compound  space group  functional  result
Gd2Ge2O7  P41212  DFT (r2SCAN)  nearest neighbours (Ge–O) 1.74 Å; nearest neighbours (Gd–O) 2.25 Å
Ir2NiY2  C2/c  DFT (r2SCAN)  nearest neighbours (Ni–Ir) 2.53 Å; nearest neighbours (Y–Ir) 2.87 Å
GeLa5Pd2  I4/mcm  DFT (r2SCAN)  nearest neighbours (Pd–Pd) 3.01 Å; nearest neighbours (La–Pd) 3.10 Å; nearest neighbours (La–Ge) 3.37 Å
Mo2Pd5Pt5  C2/m  DFT (r2SCAN)  nearest neighbours (Mo–Pt) 2.69 Å; nearest neighbours (Pt–Pt) 2.69 Å; nearest neighbours (Mo–Pd) 2.73 Å; nearest neighbours (Pd–Pt) 2.73 Å
CuNi5Zn2  Pbam  DFT (r2SCAN)  nearest neighbours (Ni–Ni) 2.47 Å; nearest neighbours (Ni–Zn) 2.48 Å; nearest neighbours (Ni–Cu) 2.50 Å
BiMnO6Sn  Pc  r²SCAN+U  nearest neighbours (Mn–O) 1.93 Å; nearest neighbours (Sn–O) 2.03 Å; nearest neighbours (Bi–O) 2.07 Å
Ba2Mg12Si7  P-3  DFT (r2SCAN)  nearest neighbours (Mg–Si) 2.66 Å; nearest neighbours (Ba–Si) 3.46 Å
Zr4Cu  I4/m  DFT (r2SCAN)  nearest neighbours (Zr–Cu) 2.83 Å
Co2K5O4  P-1  DFT (r2SCAN)  nearest neighbours (Co–O) 1.75 Å; nearest neighbours (K–O) 2.65 Å
Fe6GeMn6Si3  R-3m  DFT (r2SCAN)  nearest neighbours (Fe–Si) 2.36 Å; nearest neighbours (Mn–Fe) 2.39 Å; nearest neighbours (Mn–Mn) 2.43 Å; nearest neighbours (Fe–Ge) 2.48 Å
Bi2Pb2STe4  P-3m1  r²SCAN+rVV10  nearest neighbours (Pb–S) 3.01 Å; nearest neighbours (Bi–Te) 3.05 Å; nearest neighbours (Pb–Te) 3.21 Å
CaGe2LaPd4  P-6m2  DFT (r2SCAN)  nearest neighbours (Pd–Ge) 2.59 Å; nearest neighbours (Ca–Pd) 2.98 Å; nearest neighbours (La–Pd) 3.07 Å